Simulation summary

We ran r²SCAN+rVV10//rev-vdW-DF2 on CHOH adsorbed on the (0001) surface of ruthenium precovered with 1.3 cod per nm² (1.59 nm² cell, cod: 1,5-cyclooctadiene) (remark: the same calculation in rev-vdW-DF2 missed its lab check on clean surfaces; an adsorbed state may be short-lived; the clean surface's cell may differ in width) and found that its ΔΔE_ads vs. clean surface (positive = weaker binding) is 0.23 eV.
When CH3O coadsorbed with EtCp on Ir(211) (EtCp preadsorbed at 1.6 nm⁻²) (slab cell with a surface area of 1.82 nm²) is calculated with r²SCAN+rVV10//rev-vdW-DF2 (remark: the same calculation in rev-vdW-DF2 missed its lab check on clean surfaces; the clean surface's cell may differ in width), the ΔΔE_ads vs. clean surface (positive = weaker binding) is 0.10 eV.